First-principles data

* wurtzite GaN, Li atom occupying a Ga lattice site neighboring a Zn atom occupying a Ga lattice site, N↑ − N↓ equivalent to 2 μB at q = -1 and 1 μB at q = -2: r2SCAN (remark: the pair isn't bound at some charges; such energies were too low in their lab check) vertical PL energy, conduction band electron captured by the defect at q = -1 1.51 eV, vertical photoionisation energy for electron release from charge state -2 1.94 eV, vertical optical emission energy, defect to valence band, charge -2 before capture 0.42 eV, vertical photoionization energy for hole emission from charge state -1 0.85 eV
* diamond cubic Si (Fd$\bar{3}$m), S substitutional neighboring a Te substitutional, N↑ − N↓ equivalent to 0 μB at q = +2 and 1 μB at q = +1: r2SCAN (remark: depends on the cell's size; such energies were too low in their lab check) vertical PL energy, conduction band electron captured by the defect at q = +2 0.29 eV, vertical photoionisation energy for electron release from charge state +1 0.34 eV, vertical optical emission energy, defect to valence band, charge +1 before capture 0.44 eV, vertical photoionization energy for hole emission from charge state +2 0.48 eV
* monoclinic Ga$_2$O$_3$, Hf atom occupying a Ga lattice site neighboring an O vacancy defect, Ga site with 6 O neighbours at a mean 2.00 Å and O site with 3 Ga neighbours at a mean 1.87 Å, magnetic moment 1 μ_B at q = +2 and 0 μ_B at q = +1, metastable configuration at q = +2: r2SCAN (remark: one charge is never the lowest (negative U); the pair isn't bound at some charges; such energies were too low in their lab check) vertical PL energy, conduction band electron captured by the defect at q = +2 1.00 eV
* zinc-blende GaAs (F$\bar{4}$3m), As antisite on the Ga site neighboring a Ga vacancy defect, N↑ − N↓ equivalent to 1 μB at q = 0 and 0 μB at q = -1: r2SCAN (remark: depends on the cell's size; such energies were too low in their lab check) vertical PL energy, conduction band electron captured by the defect at q = 0 0.67 eV, vertical photoionisation energy for electron release from charge state -1 0.83 eV, vertical optical emission energy, defect to valence band, charge -1 before capture 0.12 eV, vertical photoionization energy for hole emission from charge state 0 0.29 eV
* HfZrO$_4$ (Pc), C atom occupying an O lattice site neighboring interstitial H, O site, CN = 2 Hf + 1 Zr, ⟨d⟩ = 2.11 Å, M = 1 μB (q = 0) and 0 μB (q = -1), metastable geometry for q = -1: HISS (remark: one charge is never the lowest (negative U); such values missed their lab check) vertical PL energy, conduction band electron captured by the defect at q = 0 1.82 eV, vertical photoionisation energy for electron release from charge state -1 4.23 eV
* zircon-type HfSiO$_4$, Si antisite on the Hf site, N↑ − N↓ equivalent to 1 μB at q = +1 and 0 μB at q = 0: r2SCAN (remark: the same atoms are lower as another defect; such energies were too low in their lab check) vertical PL energy, conduction band electron captured by the defect at q = +1 5.24 eV, vertical photoionization energy for hole emission from charge state +1 0.75 eV
* monoclinic HfO$_2$ (P2$_1$/c), Sn atom occupying a Hf lattice site neighboring interstitial Li, N↑ − N↓ equivalent to 0 μB at q = +1 and 1 μB at q = 0: HSE06 (remark: one charge is never the lowest (negative U); the host also self-traps holes; such energies were too low in their lab check) vertical optical emission energy, defect to valence band, charge 0 before capture 3.17 eV
* CuAu-I ordered InGaAs2 (P-4m2), Re on Ga's site, net spin 1 μB at charge +1 and 0 μB at charge 0: HISS (remark: such values missed their lab check) vertical PL energy, conduction band electron captured by the defect at q = +1 0.37 eV, vertical photoionisation energy for electron release from charge state 0 0.53 eV, vertical optical emission energy, defect to valence band, charge 0 before capture 0.41 eV, vertical photoionization energy for hole emission from charge state +1 0.58 eV
* h-BN (P63/mmc), interstitial H, net spin 1 μB at charge 0 and 0 μB at charge -1: HISS (remark: one charge is never the lowest (negative U); such values missed their lab check) vertical PL energy, conduction band electron captured by the defect at q = 0 2.03 eV, vertical photoionisation energy for electron release from charge state -1 4.39 eV, vertical optical emission energy, defect to valence band, charge -1 before capture 1.86 eV, vertical photoionization energy for hole emission from charge state 0 4.23 eV
* 4H-SiC (P6$_3$mc), C vacancy defect neighboring interstitial H, at a cubic (k) C lattice site, total spin moment 1 μB in the 0 charge state and 0 μB in the -1 charge state: HSE06 (remark: such energies were too low in their lab check) vertical PL energy, conduction band electron captured by the defect at q = 0 0.12 eV, vertical photoionisation energy for electron release from charge state -1 0.99 eV, vertical optical emission energy, defect to valence band, charge -1 before capture 2.15 eV, vertical photoionization energy for hole emission from charge state 0 3.02 eV
* cubic In$_2$O$_3$, Na atom occupying an In lattice site, at the In site with 6 O neighbors (average distance 2.18 Å), spin moment 1 μB in the -1 charge state and 0 μB in the -2 charge state: HISS (remark: one charge is never the lowest (negative U); the host also self-traps holes; such values missed their lab check) vertical optical emission energy, defect to valence band, charge -2 before capture 0.48 eV, vertical photoionization energy for hole emission from charge state -1 3.07 eV
* α-Al2O3 (R-3c), interstitial Ta, net spin 2 μB at charge +1 and 1 μB at charge 0: HISS (remark: such values missed their lab check) vertical PL energy, conduction band electron captured by the defect at q = +1 0.27 eV, vertical photoionisation energy for electron release from charge state 0 3.45 eV, vertical optical emission energy, defect to valence band, charge 0 before capture 5.99 eV, vertical photoionization energy for hole emission from charge state +1 9.18 eV
* alpha-quartz SiO2 (P3221), Al on Si's site next to a vacancy of O, net spin 1 μB at charge 0 and 0 μB at charge -1: r2SCAN (remark: one charge is never the lowest (negative U); such energies were too low in their lab check) vertical PL energy, conduction band electron captured by the defect at q = 0 1.70 eV, vertical photoionisation energy for electron release from charge state -1 5.42 eV, vertical optical emission energy, defect to valence band, charge -1 before capture 1.19 eV, vertical photoionization energy for hole emission from charge state 0 4.91 eV
* cubic C (Fd$\bar{3}$m), Al substitutional neighboring interstitial H, N↑ − N↓ equivalent to 1 μB at q = -1 and 0 μB at q = -2: DD-r2SCAN (remark: the pair isn't bound at some charges; such values missed their lab check) vertical PL energy, conduction band electron captured by the defect at q = -1 0.26 eV, vertical photoionisation energy for electron release from charge state -2 0.71 eV, vertical optical emission energy, defect to valence band, charge -2 before capture 4.88 eV, vertical photoionization energy for hole emission from charge state -1 5.32 eV
* monoclinic ZrO$_2$ (P2$_1$/c), Cu atom occupying a Zr lattice site, N↑ − N↓ equivalent to 3 μB at q = +2 and 2 μB at q = +1: DD-r2SCAN (remark: the same atoms are lower as another defect; the spin is unsure; such values missed their lab check) vertical PL energy, conduction band electron captured by the defect at q = +2 3.97 eV
* β-Si$_3$N$_4$ (P6$_3$/m), C atom occupying a Si lattice site neighboring a Ti atom occupying a Si lattice site, overall spin moment 0 μB when the defect charge is -2, 1 μB when it is -3, metastable arrangement when it is -2: HSE06 (remark: it has rearranged away from the named sites; such energies were too low in their lab check) vertical PL energy, conduction band electron captured by the defect at q = -2 0.58 eV, vertical photoionisation energy for electron release from charge state -3 1.98 eV, vertical optical emission energy, defect to valence band, charge -3 before capture 3.79 eV, vertical photoionization energy for hole emission from charge state -2 5.19 eV
* zinc-blende ZnSe (F-43m), Se on Zn's site, net spin 0 μB at charge +2 and 1 μB at charge +1: HISS (remark: a lower electronic state was found; such values missed their lab check) vertical PL energy, conduction band electron captured by the defect at q = +2 1.57 eV, vertical photoionization energy for hole emission from charge state +2 1.29 eV
* α-Ge, lattice vacancy neighboring interstitial O, N↑ − N↓ equivalent to 0 μB at q = 0 and 1 μB at q = -1: DD-r2SCAN (remark: such values missed their lab check) vertical PL energy, conduction band electron captured by the defect at q = 0 0.37 eV, vertical photoionisation energy for electron release from charge state -1 0.54 eV, vertical optical emission energy, defect to valence band, charge -1 before capture 0.16 eV, vertical photoionization energy for hole emission from charge state 0 0.34 eV
* molybdenite (MoS$_2$) (P6$_3$/mmc), Re atom occupying a Mo lattice site, N↑ − N↓ equivalent to 0 μB at q = +1 and 1 μB at q = 0: DD-r2SCAN (remark: such values missed their lab check) vertical PL energy, conduction band electron captured by the defect at q = +1 0.28 eV, vertical photoionisation energy for electron release from charge state 0 0.64 eV, vertical optical emission energy, defect to valence band, charge 0 before capture 0.73 eV, vertical photoionization energy for hole emission from charge state +1 1.09 eV
* hexagonal GeO$_2$, Mg atom occupying a Ge lattice site, magnetic moment 4 μB in charge state +2 and 3 μB in charge state +1, metastable configuration in charge states +2 and +1: HSE06 (remark: the same atoms are lower as another defect; such energies were too low in their lab check) vertical PL energy, conduction band electron captured by the defect at q = +2 4.09 eV, vertical photoionization energy for hole emission from charge state +2 1.49 eV
* hexagonal La2O3 (P-3m1), Bi on La's site, net spin 0 μB at charge +2 and 1 μB at charge +1: HISS (remark: one charge is never the lowest (negative U); such values missed their lab check) vertical PL energy, conduction band electron captured by the defect at q = +2 1.68 eV, vertical photoionisation energy for electron release from charge state +1 5.71 eV
* rutile TiO$_2$ (P4$_2$/mnm), Mn atom occupying a Ti lattice site, N↑ − N↓ equivalent to 3 μB at q = 0 and 4 μB at q = -1: r2SCAN (remark: depends on the cell's size; the host also self-traps holes; such energies were too low in their lab check) vertical optical emission energy, defect to valence band, charge -1 before capture 0.57 eV, vertical photoionization energy for hole emission from charge state 0 2.10 eV